Compound, Space group, System, Functional, avg. transverse strain ε_T [%]
hexagonal Zr5BSn3, No. 193, uniaxial strain ε = -0.5% along [1-100], r2SCAN, 0.113